First-principles data

- TiSi (Pnma), Rh migration by the interstitial mechanism, axes b < c < a: optB86b-vdW on r²SCAN geometries (remark: not checked against measurements) migration barrier (along [010]) 1.36 eV, migration barrier (in all three dimensions) 1.51 eV, solution energy at the highest saddle (against bulk Rh) 3.97 eV
- hexagonal germanium oxide, iron diffusing interstitially, path: the lowest for long-range travel along one line, charge +2: DFT-PBEsol (remark: not checked against measurements) migration barrier 0.20 eV